r2SCAN+rVV10 run on As40Te25S35 glass (remark: a learned potential made the glass; its conductivities tend to be high) finished: Cahill minimum lattice thermal conductivity at 300 K = 0.28 W m⁻¹ K⁻¹, high-temperature minimum thermal conductivity (Cahill model) = 0.28 W m⁻¹ K⁻¹, longitudinal sound velocity = 2.34 km/s, transverse elastic wave velocity = 1.23 km/s
r2SCAN+rVV10 run on 91.9SiO2·8.1Al2O3 glass (remark: a learned potential made the glass) finished: Cahill minimum lattice thermal conductivity at 300 K = 1.1 W m⁻¹ K⁻¹, high-temperature minimum thermal conductivity (Cahill model) = 1.2 W m⁻¹ K⁻¹, longitudinal sound velocity = 5.96 km/s, transverse elastic wave velocity = 3.60 km/s
r2SCAN+rVV10 run on (ZnO)0.65(SnO2)0.35 glass (remark: a learned potential made the glass) finished: Cahill minimum lattice thermal conductivity at 300 K = 0.96 W m⁻¹ K⁻¹, high-temperature minimum thermal conductivity (Cahill model) = 1.1 W m⁻¹ K⁻¹, longitudinal sound velocity = 5.21 km/s, transverse elastic wave velocity = 2.57 km/s
r2SCAN+rVV10 run on 34.2In2O3·29.5GeO2·18.8SiO2·17.4ZnO glass (remark: a learned potential made the glass) finished: Cahill minimum lattice thermal conductivity at 300 K = 0.88 W m⁻¹ K⁻¹, high-temperature minimum thermal conductivity (Cahill model) = 0.98 W m⁻¹ K⁻¹, longitudinal sound velocity = 4.80 km/s, transverse elastic wave velocity = 2.44 km/s